Computed values

clean Mo(110) surface, bis(ethylbenzene)molybdenum adsorbed on a full inhibitor layer of butylphosphonic acid (bound by BuPO3H2 → PC4H10O3* + ½ H2; 5.9 per nm²), less one molecule per cell,, cell footprint 1.54 nm² by r2SCAN+rVV10 (remark: the reference layer relaxed to a lower form) -> d(C_mol···H_inh), shortest 2.48 Å, vertical distance of the precursor's Mo above the undisturbed layer's highest heavy atom 3.1 Å, Q_Bader(adsorbate) 0.02 e
clean Ru(0001) surface, bis(2,4-dimethylpentadienyl)ruthenium adsorbed on a full inhibitor layer of bis(dimethylamino)dimethylsilane (bound by SiMe2(NMe2)2 → SiC6H17N2* + ½ H2; 1.9 per nm²), cell footprint 1.57 nm² by r2SCAN+rVV10 -> d(C_mol···H_inh), shortest 2.59 Å, vertical distance of the precursor's Ru above the undisturbed layer's highest heavy atom 1.7 Å, Q_Bader(adsorbate) 0.00 e